Computed values

tetragonal FeGa₃ (iron trigallide) [P4₂/mnm], biaxially strained by +3% in the (001) plane, cell otherwise fixed by PET-MAD-S 1.6+D3(BJ) (machine-learned potential) => strain-induced change in total energy 21.29 meV/atom, average in-plane stress (σ_xx + σ_yy)/2 (tensile > 0) 7.183 GPa
MgSiO3 [R32], +2.4% uniaxial strain along [1-100] by MACE-MPA-0+D3(BJ) (machine-learned potential) => strain-induced change in total energy 4.349 meV/atom, uniaxial stress σ (positive in tension) 6.525 GPa
PbCd5S3Se3 [Cm], +1.5% shear strain between [100] and [010] by PBEsol => strain-induced change in total energy 0.104 meV/atom, tangential stress 0.077 GPa
orthorhombic Ba₃ZrTi₂O₉ [Pmm2], [100]–[010] shear strain: +3.38% by PBE => strain-induced change in total energy 5.005 meV/atom, tangential stress 3.393 GPa
rhombohedral GeSe [R3m], +2% biaxial strain in the (0001) plane by rSCAN (remark: doubtful: it relaxed to a cell whose proportions differ from the given one's by over 8%) => strain-induced change in total energy 5.193 meV/atom, average in-plane stress (σ_xx + σ_yy)/2 (tensile > 0) 1.749 GPa
CsCl-type PdIn, biaxially strained by +3% in the (001) plane, cell otherwise fixed by PET-MAD-S 1.6 (machine-learned potential) => strain-induced change in total energy 21.68 meV/atom, average in-plane stress (σ_xx + σ_yy)/2 (tensile > 0) 6.246 GPa
monoclinic Ti₄PtNi₃Si₄ [Pm], biaxially strained by +2.4% in the (001) plane, cell otherwise fixed by CHGNet 0.3.0 (machine-learned potential) => strain-induced change in total energy 14.88 meV/atom, average in-plane stress (σ_xx + σ_yy)/2 (tensile > 0) 7.032 GPa
cuprite copper(I) oxide, uniaxial [001] strain of -1.5% by PBE => strain-induced change in total energy 0.300 meV/atom, uniaxial stress σ (positive in tension) -0.350 GPa
CaCo2O4 [Pnma], +0.5% uniaxial strain along [100] by PBEsol => strain-induced change in total energy 0.179 meV/atom, uniaxial stress σ (positive in tension) 1.407 GPa
monoclinic In₅GaN₆ [Cm], uniaxial [001] strain of +0.8% by LDA => strain-induced change in total energy 0.365 meV/atom, uniaxial stress σ (positive in tension) 1.230 GPa
γ-CuBr [F-43m], +2% uniaxial strain along [111], other dimensions held by PBEsol => strain-induced change in total energy 1.125 meV/atom
LiCuZr4Sb6 [I-42m], -1% uniaxial strain along [110] by PET-OMat-S (machine-learned potential) => strain-induced change in total energy 0.437 meV/atom, uniaxial stress σ (positive in tension) -0.561 GPa